RaF2 [Fm-3m], at 300 K / r²SCAN / frequency below which heat is carried in 100 nm grains (50%): 59 cm-1 / frequency below which heat is carried in 100 nm grains (90%): 105 cm-1